Computed values

trigonal Mo9 Re3 Y2 Zr4(0001) (P-3m1, No. 164)
functional: PBE
surface energy σ: 2.05 J/m²

monoclinic arsenic(V) oxide (As2O5) (C2/c, No. 15)
functional: r2SCAN
magnetic moment: 0.00 μB per atom